According to DFT-PBEsol, the PdAu$_{3}$Al(110) surface (space group C2/m) (11.4 Å film) has a density of states within about 0.2 eV of the Fermi energy of 0.321 states/eV per atom.
At the PBEsol+U level, Fe substituting for Cu (5-fold site) in α-Cu3V2O8 (space group P-1) (1 in 6) (remark: doubtful) shows a total spin magnetic moment of the cell of 7 Bohr magnetons and a maximum spin magnetic moment on a single atom of 4.105 Bohr magnetons.
At the r2SCAN+SOC level, the Ba$_{2}$Pt$_{2}$In(010) surface (space group C2/c) (6.2 Å film) shows a density of states within about 0.2 eV of the Fermi energy of 0.598 states/eV per atom.
According to optB88-vdW, the PdAuAl$_{4}$(101) surface (space group P4/mmm) (10.3 Å film) has an electron work function of 4.28 eV.
According to DFT (LDA), the ScAg$_{2}$Zn(110) surface (space group P4mm) (11.7 Å film) has an electron work function of 4.25 eV.
According to DFT-PBEsol, RbCo$_{2}$Se$_{2}$ (space group I4/mmm) has an average volume per atom of 19.8 A^3/atom.
At the DFT-r2SCAN level, La$_{6}$In$_{2}$N (space group Fm-3m) shows a unit cell dimension a of 10.30 angstrom, a mass per unit volume of 6.547 g/cc, a mean nearest-neighbor separation of 2.762 angstrom and a min. internuclear distance of 2.511 angstrom.
At the PBEsol+DMFT level, the NiCu$_{4}$(110) surface (space group I4/m) (7.9 Å film) shows a largest local d moment surviving at long times in the paramagnet of 0.177 Bohr magnetons, a largest instantaneous d-shell magnetic moment of 0.958 Bohr magnetons and a quasiparticle mass enhancement of 1.357.
At the GAM level, the Ge$_{3}$Si$_{2}$C(11-20) surface (space group P3m1) (7.3 Å film) shows an electron work function of 4.45 eV.
According to DFT-PBEsol, arsenic substituting for oxygen (6-fold site) in Ba$_{3}$SrNb$_{2}$O$_{9}$ (space group P-3m1) (1 in 18) has an energy of substitution of 6.23 eV.
At the DFT (LDA) level, carbon substituting for boron in TiCuB (space group Cmcm) (1 in 10) shows a density of states within about 0.4 eV of the Fermi energy of 0.301 states/eV per atom.
According to BEEF-vdW, WNi$_{2}$ (space group P6/mmm) has a density of states within about 0.2 eV of the Fermi energy of 0.825 states/eV per atom, an avg. Fermi velocity v$_{F}$ of 4.095 10⁵ m/s, a Voigt–Reuss–Hill shear modulus of 96.71 GPa, a Young's modulus (Voigt–Reuss–Hill average) of 256.2 GPa, a C11 of 401.3 GPa and a C12 of 193.1 GPa.
According to DFT-r2SCAN, the SnTe$_{3}$(110) surface (space group P4/mmm) (12.6 Å film) has a mean nearest-neighbor separation of 3.033 angstrom, a slab thickness between the outermost nuclei of 9.556 angstrom and a min. internuclear distance of 2.944 angstrom.
At the DFT-HSE06 level, the Mg$_{2}$TaN$_{3}$(100) surface (space group Cmc2$_{1}$) (15.2 Å film) shows a surface energy per unit area of 1.25 J/m2.
According to DFT-r2SCAN, a neutral Ga vacancy (site 2 of 3) in In2Ga3AlSb6 (space group Pm) (24-atom cell) has a calculated largest gap near E$_{F}$ of 0.351 eV and a calculated E$_{gap}$ (HOMO-LUMO) of 0.000 eV.
At the PBEsol+DMFT level, a (001)-oriented film of Nb$_{2}$Cu (about 9 Å thick, with V for the outermost Nb) shows a largest local d moment surviving at long times in the paramagnet of 1.728 Bohr magnetons and a largest instantaneous d-shell magnetic moment of 2.487 Bohr magnetons.
At the DFT-r2SCAN level, Zn2SnSe3S (space group Cm) shows a lowest photon energy hν with α ≥ 10 μm⁻¹ of 2.424 eV, a reflectance at 589 nm of 24.83 %, an index of refraction n for 589 nm light of 2.952, an imaginary part of the refractive index at 589 nm of 0.299, an index of refraction n for 193 nm light of 2.298 and an imaginary part of the refractive index at 193 nm of 1.838.
According to DFT-r2SCAN, a (110)-oriented film of MgCo$_{3}$Al$_{2}$ (about 8 Å thick, with In for the outermost Al) has a magnetic moment per atom of 0.68 Bohr magnetons per atom.
At the DFT-HSE06 level, the La$_{4}$CoBi$_{2}$(100) surface (space group I4/mmm) (5.0 Å film) shows an electron work function of 2.80 eV.
According to PET-MAD-S 1.6 (machine-learned potential), neutral antisite tellurium on the mercury sublattice (site 5 of 5) in CdHg$_{5}$STe$_{5}$ (space group Cm) (36-atom cell, from the pure elements) has a formation enthalpy of 1.77 eV.
According to DFT-HSE06, the (10-10) surface of RhPd2In6 (space group P-3m1) (7.8 Å film) (remark: doubtful) has a density of states within about 0.2 eV of the Fermi energy of 0.396 states/eV per atom.
According to DFT-PBEsol, Au$_{7}$Ag$_{3}$ (space group C2/m) has a density of states within about 0.4 eV of the Fermi energy of 0.268 states/eV per atom, a Voigt–Reuss–Hill shear modulus of 29.59 GPa, a Young's modulus (Voigt–Reuss–Hill average) of 83.55 GPa and a Poisson's ratio (Hill) of 0.412.
According to DFT-HSE06, the cupric oxide(100) surface (space group I4/m) (10.3 Å film) has an electron work function of 4.87 eV. Measurements on CuO (C2/c) find a work function of 5.34 eV (photoelectric threshold of semiconductor, surface possibly not fully clean).
At the DFT-HSE06 level, neutral antisite aluminum on the chromium sublattice in AgCr$_{4}$AlS$_{8}$ (space group F-43m) (28-atom cell) (remark: not the ground state) shows a calculated largest gap near E$_{F}$ of 1.834 eV, a calculated E$_{gap}$ (HOMO-LUMO) of 1.834 eV, a total spin magnetic moment of the cell of 21 Bohr magnetons and a maximum spin magnetic moment on a single atom of 3.093 Bohr magnetons.